Calculations on NpTe2Br2 in C2/m with r2SCAN+rVV10 yield a Np 6d PDOS per atom integrated over occupied states of 2.1, a Np 5f PDOS per atom integrated over occupied states of 4.1, a barycentre of the filled part of the Np 5f band referenced to the valence band edge E_v of -0.70 eV, a Te 5s PDOS per atom integrated over occupied states of 1.8, a barycentre of the filled part of the Te 5s band referenced to the valence band edge E_v of -10.73 eV and a Te 5p PDOS per atom integrated over occupied states of 4.1.